Crystal  Theory  Remark  Result
crystalline Mo₃ZrC₄/HfO₂ stack, with 7 interfacial O atoms per nm²  r2SCAN  a learned potential made the glass  vacuum WF of the gate electrode with the dielectric removed 5.211 eV
crystalline Nb₃MoN₄/ZrO₂ stack, with 7 interfacial O atoms per nm²  r2SCAN  a learned potential made the glass  vacuum WF of the gate electrode with the dielectric removed 6.702 eV
Re₃Ru/Al₂O₃ stack  r2SCAN  a learned potential made the glass  vacuum WF of the gate electrode with the dielectric removed 4.444 eV; rigid work of separation 1.946 J m-2
crystalline NiRu/HfO₂ stack, with 2 interfacial O atoms per nm²  r2SCAN  a learned potential made the glass  vacuum WF of the gate electrode with the dielectric removed 5.503 eV; rigid work of separation 1.990 J m-2
crystalline Cr3Ir on amorphous HfO2  r2SCAN  a learned potential made the glass  vacuum WF of the gate electrode with the dielectric removed 4.760 eV; rigid work of separation 2.616 J m-2
crystalline Ta3NbN4 on amorphous HfO2 with 2 O/nm² between them  r2SCAN  a learned potential made the glass  vacuum WF of the gate electrode with the dielectric removed 5.112 eV; rigid work of separation 4.272 J m-2
GaTa/HfO₂ stack  r2SCAN  a learned potential made the glass  vacuum WF of the gate electrode with the dielectric removed 4.371 eV; rigid work of separation 1.285 J m-2
W₃Pd/ZrO₂ stack  r2SCAN  a learned potential made the glass  vacuum WF of the gate electrode with the dielectric removed 4.369 eV; rigid work of separation 2.425 J m-2
Pb₃Cu/ZrO₂ stack  r2SCAN  a learned potential made the glass  vacuum WF of the gate electrode with the dielectric removed 3.887 eV; rigid work of separation 0.221 J m-2
largely disordered W3Y on amorphous Al2O3 with 4.5 O/nm² between them  r2SCAN  a learned potential made the glass  vacuum WF of the gate electrode with the dielectric removed 3.311 eV
crystalline Ta₃AlC₄/HfO₂ stack, with 7 interfacial O atoms per nm²  r2SCAN  a learned potential made the glass  vacuum WF of the gate electrode with the dielectric removed 5.379 eV
crystalline Mo₃ZrC₄/Al₂O₃ stack, with 4.5 interfacial O atoms per nm²  r2SCAN  a learned potential made the glass  vacuum WF of the gate electrode with the dielectric removed 5.114 eV